Simulation summary

We ran r2SCAN on r2SCAN+rVV10 geometries on an N atom (in C12H31N4W; bonded to C and W; one of 2 alike) of reacted W(NtBu)2(NMe2)2 (turned into C12H31N4W (with H from the slab, on O)) on amorphous Al2O3 with 7.2 OH groups/nm² (0.45 nm⁻² coverage) (remark: one small patch, and a learned potential made the glass; the surface is metastable, as it has a lower form; other products may be lower) and found that its ground-state q_Bader(N) is -1.20 e, its N Bader charge (core-hole state, incl. hole charge) is -1.10 e and its adsorbate's uptake of Bader electrons in response to core ionisation (overstates the charge transfer) is 0.14. When a surface N atom (bonded to 3 Si, and to Al of the adsorbate; 0.1 Å below the adsorbate-free surface's top heavy atom) beside reacted AlMe2Cl (split into CH3Al (on N), CH3 (on Si) and Cl (on Si)) on pristine (10-10) facet of β-phase Si3N4 (0.76 nm⁻² coverage) is calculated with r2SCAN on r2SCAN+rVV10 geometries (remark: other products may be lower), the ground-state q_Bader(N) is -2.34 e and the N Bader charge (core-hole state, incl. hole charge) is -1.75 e.